Calculated properties

Formula  Symmetry  Functional  Volume [Å³ per atom]
Hg2Mg2SSe3  P3m1  r2SCAN  27.0